First-principles data

Within DFT (r2SCAN), Mn6FeIr (P4/mmm) is found to have a colour CIELAB (L*) of 81, a colour CIELAB (a*) of 0.00, a colour CIELAB (b*) of 2 and a colour CIELAB (C*) of 2. copper(I) selenide (P42_12) was studied in DFT (r2SCAN), where its colour CIELAB (L*) equals 62, its colour CIELAB (a*) equals 1, its colour CIELAB (b*) equals -3 and its colour CIELAB (C*) equals 3. YIr12B6 (R-3m) was studied in DFT (r2SCAN), where its colour CIELAB (L*) equals 81, its colour CIELAB (a*) equals 0.00, its colour CIELAB (b*) equals 2 and its colour CIELAB (C*) equals 2. Ni2CuAl (Cmmm) was studied in DFT (r2SCAN), where its colour CIELAB (L*) equals 81, its colour CIELAB (a*) equals 2, its colour CIELAB (b*) equals 6 and its colour CIELAB (C*) equals 6. Ca4ScTe5 (I4/mmm) was studied in r²SCAN+rVV10, where its colour CIELAB (L*) equals 54, its colour CIELAB (a*) equals -2, its colour CIELAB (b*) equals -10 and its colour CIELAB (C*) equals 10. Within DFT (r2SCAN), Ca2Ag5Zn5 (Pmmm) is found to have a colour CIELAB (L*) of 90, a colour CIELAB (a*) of -2, a colour CIELAB (b*) of 9 and a colour CIELAB (C*) of 9. Within DFT (r2SCAN), Zr4AuC2Bi (P-6m2) is found to have a colour CIELAB (L*) of 76, a colour CIELAB (a*) of 1, a colour CIELAB (b*) of 10 and a colour CIELAB (C*) of 10. Within DFT (r2SCAN), PuNi4Cd (F-43m) is found to have a colour CIELAB (L*) of 80, a colour CIELAB (a*) of 1, a colour CIELAB (b*) of 6 and a colour CIELAB (C*) of 6. Cr6GaAl (Pm-3) was studied in DFT (r2SCAN), where its colour CIELAB (L*) equals 75, its colour CIELAB (a*) equals -2, its colour CIELAB (b*) equals -1 and its colour CIELAB (C*) equals 2. Within DFT (r2SCAN), SrLa2Ga4 (Immm) is found to have a colour CIELAB (L*) of 78, a colour CIELAB (a*) of -4, a colour CIELAB (b*) of 6 and a colour CIELAB (C*) of 7. Within DFT (r2SCAN), W2MnB2 (Immm) is found to have a colour CIELAB (L*) of 79, a colour CIELAB (a*) of 1, a colour CIELAB (b*) of 5 and a colour CIELAB (C*) of 6. Within r²SCAN+rVV10, Sr3Au4Bi4 (Immm) is found to have a colour CIELAB (L*) of 73, a colour CIELAB (a*) of 0.00, a colour CIELAB (b*) of -1 and a colour CIELAB (C*) of 1. La2AlSn2 (Immm) was studied in DFT (r2SCAN), where its colour CIELAB (L*) equals 78, its colour CIELAB (a*) equals 0.00, its colour CIELAB (b*) equals 1 and its colour CIELAB (C*) equals 1. Within DFT (r2SCAN), Mg2AuZn (Fm-3m) is found to have a colour CIELAB (L*) of 96, a colour CIELAB (a*) of 0.00, a colour CIELAB (b*) of 0.00 and a colour CIELAB (C*) of 0.00. Within DFT (r2SCAN), Y4Mg3 (P6/mmm) is found to have a colour CIELAB (L*) of 84, a colour CIELAB (a*) of -3, a colour CIELAB (b*) of 3 and a colour CIELAB (C*) of 4. Ba2GaAl2 (C2/m) was studied in DFT (r2SCAN), where its colour CIELAB (L*) equals 71, its colour CIELAB (a*) equals 3, its colour CIELAB (b*) equals -4 and its colour CIELAB (C*) equals 5. Within DFT (r2SCAN), Sr3AlGe3 (C2/m) is found to have a colour CIELAB (L*) of 72, a colour CIELAB (a*) of 0.00, a colour CIELAB (b*) of -1 and a colour CIELAB (C*) of 1. Within DFT (r2SCAN), Sc4O3N (Pm-3m) is found to have a colour CIELAB (L*) of 95, a colour CIELAB (a*) of -3, a colour CIELAB (b*) of 11 and a colour CIELAB (C*) of 12. Within r²SCAN+rVV10, La4Ir2Se (R-3m) is found to have a colour CIELAB (L*) of 61, a colour CIELAB (a*) of 5, a colour CIELAB (b*) of -10 and a colour CIELAB (C*) of 11. Within DFT (r2SCAN), TaFeNiPt (Pmmm) is found to have a colour CIELAB (L*) of 80, a colour CIELAB (a*) of 2, a colour CIELAB (b*) of 0.00 and a colour CIELAB (C*) of 2. Within DFT (r2SCAN), MnNiIr2 (I4/mmm) is found to have a colour CIELAB (L*) of 85, a colour CIELAB (a*) of 3, a colour CIELAB (b*) of 1 and a colour CIELAB (C*) of 3. La2Rh3ZnSn4 (P-4m2) was studied in DFT (r2SCAN), where its colour CIELAB (L*) equals 75, its colour CIELAB (a*) equals 0.00, its colour CIELAB (b*) equals 9 and its colour CIELAB (C*) equals 9. LaCo4Ge6 (I-42m) was studied in DFT (r2SCAN), where its colour CIELAB (L*) equals 77, its colour CIELAB (a*) equals 1, its colour CIELAB (b*) equals 1 and its colour CIELAB (C*) equals 2. LaAg4Al2 (I4/mmm) was studied in DFT (r2SCAN), where its colour CIELAB (L*) equals 81, its colour CIELAB (a*) equals -3, its colour CIELAB (b*) equals 3 and its colour CIELAB (C*) equals 4. FePt4 (I4/m) was studied in DFT (r2SCAN), where its colour CIELAB (L*) equals 86, its colour CIELAB (a*) equals 1, its colour CIELAB (b*) equals 2 and its colour CIELAB (C*) equals 2. Within DFT (r2SCAN), MnCuZn4 (P4/mmm) is found to have a colour CIELAB (L*) of 81, a colour CIELAB (a*) of -1, a colour CIELAB (b*) of 4 and a colour CIELAB (C*) of 4. PtAgZn2 (Fm-3m) was studied in DFT (r2SCAN), where its colour CIELAB (L*) equals 92, its colour CIELAB (a*) equals -2, its colour CIELAB (b*) equals 28 and its colour CIELAB (C*) equals 28. Within DFT (r2SCAN), BaCu2Se3 (P21/m) is found to have a colour CIELAB (L*) of 61, a colour CIELAB (a*) of 2, a colour CIELAB (b*) of 9 and a colour CIELAB (C*) of 9. TaNb3Ga2C2 (P3m1) was studied in DFT (r2SCAN), where its colour CIELAB (L*) equals 74, its colour CIELAB (a*) equals 0.00, its colour CIELAB (b*) equals -1 and its colour CIELAB (C*) equals 1. Within DFT (r2SCAN), MgGaSn2 (P4/mmm) is found to have a colour CIELAB (L*) of 93, a colour CIELAB (a*) of 2, a colour CIELAB (b*) of 0.00 and a colour CIELAB (C*) of 2. Within DFT (r2SCAN), Dy2Cu2In (P4/mbm) is found to have a colour CIELAB (L*) of 74, a colour CIELAB (a*) of 7, a colour CIELAB (b*) of 0.00 and a colour CIELAB (C*) of 7. Hf6ZnSe2 (P-62m) was studied in DFT (r2SCAN), where its colour CIELAB (L*) equals 80, its colour CIELAB (a*) equals 1, its colour CIELAB (b*) equals 5 and its colour CIELAB (C*) equals 5.